We ran r2SCAN+SOC on tetragonal MoNiSi2 (P4/nmm, #129) and found that its average DOS within approximately ±0.2 eV of the Fermi level is 0.223 states/eV per atom.
When tetragonal PtPdGe4 (P4/mmm, #123) is calculated with AM05, the average DOS within approximately ±0.2 eV of the Fermi level is 0.389 states/eV per atom.
When VMo2 (C2/m) is calculated with optB86b-vdW+SOC, the average DOS within approximately ±0.2 eV of the Fermi level is 0.575 states/eV per atom.
We ran r2SCAN on La2NiAs2 (I4/mmm) and found that its average DOS within approximately ±0.2 eV of the Fermi level is 0.282 states/eV per atom.
When CrB-type ZrSi (uniaxial [010] strain of +2.4%) is calculated with PBEsol, the average DOS within approximately ±0.2 eV of the Fermi level is 0.285 states/eV per atom, the avg. Fermi velocity vF is 5.146 10⁵ m/s, the strain energy per atom is 9.326 meV atom⁻¹ and the σ_uniaxial (tensile > 0) is 7.088 GPa.
We ran HSE06 on orthorhombic NbZr2CN2 (Imm2, #44) and found that its average DOS within approximately ±0.2 eV of the Fermi level is 0.261 states/eV per atom.
When tetragonal MgAg2Cu (I4/mmm, #139) ((110)-plane biaxial strain: -2.4%) is calculated with HSE06, the average DOS within approximately ±0.2 eV of the Fermi level is 0.242 states/eV per atom, the avg. Fermi velocity vF is 14.87 10⁵ m/s, the strain energy per atom is 8.663 meV atom⁻¹ and the ⟨σ∥⟩ (tension positive) is -3.442 GPa.
We ran HSE06 on Nb2MoZn (P4/mmm) (-2.25% uniaxial strain along [110]) and found that its average DOS within approximately ±0.2 eV of the Fermi level is 0.303 states/eV per atom, its strain energy per atom is 5.903 meV atom⁻¹ and its σ_uniaxial (tensile > 0) is -5.293 GPa.